First-principles data

When intermetallic Co₃AgCu₄ (Cm, no. 8) ([100], [010] shear strain component = +2.25%) is calculated with hybrid DFT (HSE06), the theoretical band gap is 0.00 eV.

When a sheet of Ge₂Bi₂Se₅ is calculated with revTPSS, the theoretical band gap is 0.69 eV.

When intermetallic PuRu (Pm3̄m, no. 221) (+2.4% strain along [110], no Poisson relaxation) is calculated with DFT (r2SCAN) (remark: doubtful), the theoretical band gap is 0.00 eV.

When Li₂CuPS₄ (Pc, no. 7) (fixed Li₂CuSbS₄ cell) is calculated with hybrid DFT (HSE06), the theoretical band gap is 3.30 eV.

When calcium gold phosphide (Ca₂AuP) (R3m, no. 160) is calculated with DFT (PBEsol), the theoretical band gap is 0.26 eV.

We ran DFT (PBEsol) on Mg2Pt4B (Cmmm) and found that its theoretical band gap is 0.00 eV.

We ran DFT (r2SCAN) on iron aluminum oxide (Fe₆Al₂O) (Fm3̄m, no. 225) and found that its theoretical band gap is 0.00 eV.

When tin zinc cadmium telluride (Sn₂ZnCdTe₄) (P3m1, no. 156) (+2% (0001) biaxial strain, out-of-plane dimension fixed) is calculated with r²SCAN+rVV10, the theoretical band gap is 0.38 eV.

We ran B1WC on In2GaAlSe4 (I-4) (on the lattice of In2GaAlS4) and found that its theoretical band gap is 1.70 eV.

We ran DFT (r2SCAN) on barium titanium zirconium oxide (BaTi₂ZrO₆) (P4/mmm, no. 123) and found that its theoretical band gap is 0.00 eV.

When TiNb5NiPt (Pmm2) (+1.5% biaxial strain in the (100) plane) is calculated with r²SCAN+SOC, the theoretical band gap is 0.00 eV.

We ran r²SCAN+rVV10 on copper zirconium antimonide (CuZr₂Sb₃) (P4̄m2, no. 115) (+2% biaxial strain parallel to (001)) and found that its theoretical band gap is 0.00 eV.